Simulation summary

crystal  space group  system  method  remark  result
tetragonal ordered InAs0.5Sb0.5  P-4m2, no. 115  -1.5% equibiaxial strain in (100)  DFT-PBE  -  energy relative to the unstrained cell 3.851 meV/atom; mean in-plane stress, positive in tension -1.276 GPa
trigonal ordered CdSe0.5Te0.5  P3m1, no. 156  +1.5% equibiaxial strain in (0001)  DFT-PBE  -  energy relative to the unstrained cell 2.952 meV/atom; mean in-plane stress, positive in tension 1.021 GPa
cubic ZrSiO4  F-43m, no. 216  -1.5% equibiaxial strain in (110)  DFT (LDA)  -  energy relative to the unstrained cell 3.282 meV/atom; mean in-plane stress, positive in tension -1.499 GPa
CeLaZn4  Imm2  -1.5% biaxial strain in the (001) plane  MACE-MPA-0 (machine-learned potential)  -  energy relative to the unstrained cell 2.084 meV/atom; mean in-plane stress, positive in tension -1.030 GPa
Ba2YNbO6  Fm-3m  +1.5% uniaxial strain along [111]  PET-OMat-S+D3(BJ) (machine-learned potential)  -  energy relative to the unstrained cell 1.859 meV/atom; uniaxial stress, positive in tension 2.551 GPa
tetragonal TiWO4  P-421m, no. 113  +4.5% equibiaxial strain in (001)  DFT-PBEsol  doubtful  energy relative to the unstrained cell 51.08 meV/atom
rhombohedral SnPb6S7  R-3, no. 148  -3% uniaxial deformation along [11-20]  DFT-PBE  -  energy relative to the unstrained cell 4.825 meV/atom; uniaxial stress, positive in tension -1.858 GPa
Al8P7As  R3m  +0.75% biaxial strain in the (0001) plane  PET-OMAD-S (machine-learned potential)  -  energy relative to the unstrained cell 1.273 meV/atom; mean in-plane stress, positive in tension 1.288 GPa
Co9S8  Fm-3m  -1% uniaxial strain along [001]  PET-OMat-S (machine-learned potential)  -  energy relative to the unstrained cell 0.586 meV/atom; uniaxial stress, positive in tension -1.357 GPa
trigonal ordered WS0.75Se1.25  P3m1, no. 156  +1% equibiaxial strain in (0001)  PET-MAD-S 1.6+D3(BJ) (machine-learned potential)  -  energy relative to the unstrained cell 3.083 meV/atom; mean in-plane stress, positive in tension 2.527 GPa
hexagonal PbTaSe2  P-6m2, no. 187  +6.75% [0001]/[1-100] shear strain  PET-MAD-S 1.6 (machine-learned potential)  -  energy relative to the unstrained cell 1.882 meV/atom; shear stress 0.408 GPa
tetragonal NiFeO2  P4/mmm, no. 123  -0.75% equibiaxial strain in (001)  MACE-MPA-0 (machine-learned potential)  -  energy relative to the unstrained cell 0.945 meV/atom; mean in-plane stress, positive in tension -2.016 GPa
cubic TiBaO3  -  +1.8% [001]/[110] shear strain  rigid-ion Morse (force field)  -  energy relative to the unstrained cell 1.692 meV/atom; shear stress 2.349 GPa
Sn3S2Se  P-3m1  +1% uniaxial strain along [11-20], other dimensions held  DFT-PBEsol  -  energy relative to the unstrained cell 0.711 meV/atom; uniaxial stress, positive in tension 0.979 GPa
orthorhombic Ta2O5  Pmm2, no. 25  +1.5% [001]/[100] shear strain  PET-OMat-S (machine-learned potential)  -  energy relative to the unstrained cell 0.619 meV/atom; shear stress 1.050 GPa
monoclinic NbTaZrN3  C2/c, no. 15  uniaxial [001] strain of +1%, laterally clamped  CHGNet 0.3.0 (machine-learned potential)  -  energy relative to the unstrained cell 1.053 meV/atom; uniaxial stress, positive in tension 2.955 GPa
monoclinic ordered Ge2.5Si0.5N4  Pm, no. 6  uniaxial [010] strain of +2.25%, laterally clamped  DFT-PBE  doubtful  energy relative to the unstrained cell 7.383 meV/atom
TiMoTe4  -  sheet, +2% uniaxial strain along a shortest lattice vector  SevenNet-l3i5 (machine-learned potential)  doubtful: it relaxed to a cell whose proportions differ from the given one's by over 8%  energy relative to the unstrained cell 0.950 meV/atom; uniaxial stress, positive in tension 0.392 N/m
wurtzite InN  -  +0.75% equibiaxial strain in (10-10)  GFN1-xTB (tight binding)  -  energy relative to the unstrained cell 0.771 meV/atom; mean in-plane stress, positive in tension 0.939 GPa
rhombohedral ordered AlP0.75As0.25  R3m, no. 160  -3% uniaxial deformation along [1-100]  GFN1-xTB (tight binding)  -  energy relative to the unstrained cell 5.836 meV/atom; uniaxial stress, positive in tension -2.864 GPa
BiSb3SeTe5  Cm  +2.4% biaxial strain in the (010) plane, other dimensions held  PBE+D3(BJ)  -  energy relative to the unstrained cell 9.001 meV/atom; mean in-plane stress, positive in tension 1.753 GPa
hexagonal AlTa3C2  P63/mmc, no. 194  +2% equibiaxial strain in (0001)  PET-OMAD-S (machine-learned potential)  -  energy relative to the unstrained cell 9.584 meV/atom; mean in-plane stress, positive in tension 5.579 GPa
HfSnTe4  I-4  +2.4% biaxial strain in the (001) plane  CHGNet 0.3.0 (machine-learned potential)  -  energy relative to the unstrained cell 1.673 meV/atom; mean in-plane stress, positive in tension 0.226 GPa
Pb3SnSeTe3  P4/mmm  +1% uniaxial strain along [110], other dimensions held  GFN1-xTB (tight binding)  -  energy relative to the unstrained cell 2.660 meV/atom; uniaxial stress, positive in tension 3.022 GPa
orthorhombic Ti4CN3  Cmmm, no. 65  +1.6% uniaxial deformation along [001]  MACE-MPA-0 (machine-learned potential)  -  energy relative to the unstrained cell 3.458 meV/atom; uniaxial stress, positive in tension 7.141 GPa
β-Sn3N4  P63/m  +2% uniaxial strain along [0001]  CHGNet 0.3.0 (machine-learned potential)  -  energy relative to the unstrained cell 1.597 meV/atom; uniaxial stress, positive in tension 1.278 GPa
orthorhombic SnO  Pmn21, no. 31  -0.5% equibiaxial strain in (010)  PBE+D3(BJ)+SOC  doubtful: it relaxed to a cell whose proportions differ from the given one's by over 8%  energy relative to the unstrained cell 0.265 meV/atom; mean in-plane stress, positive in tension -0.509 GPa
tetragonal ordered Hf0.5Ti0.5N  P4/mmm, no. 123  (001) in-plane biaxial strain of +3%, no out-of-plane cell relaxation  PET-OMat-S (machine-learned potential)  -  energy relative to the unstrained cell 36.07 meV/atom; mean in-plane stress, positive in tension 16.28 GPa
hexagonal MoP  -  -1.2% equibiaxial strain in (0001)  PET-OMat-S (machine-learned potential)  -  energy relative to the unstrained cell 4.326 meV/atom; mean in-plane stress, positive in tension -4.039 GPa
rock salt MgO  -  (111) in-plane biaxial strain of +3%, no out-of-plane cell relaxation  rigid-ion Morse (force field)  -  energy relative to the unstrained cell 20.04 meV/atom; mean in-plane stress, positive in tension 10.46 GPa
tetragonal ordered W0.5Mo0.5O3  P4/nmm, no. 129  +3% equibiaxial strain in (001)  PET-OMat-S (machine-learned potential)  -  energy relative to the unstrained cell 32.72 meV/atom; mean in-plane stress, positive in tension 11.93 GPa
monoclinic ordered Sn0.5Ge0.5  C2/m, no. 12  +2.25% equibiaxial strain in (001)  GFN1-xTB (tight binding)  -  energy relative to the unstrained cell 12.90 meV/atom; mean in-plane stress, positive in tension 4.315 GPa